Calculated properties

crystal, space group, theory, remark, energy of mixing from Sc2AsSb and Sc2PSb in the R-3m structure [meV/atom]
Sc6As2PSb3, C2/m, optB88-vdW, doubtful: it includes the strain energy of another functional's geometry, 1.933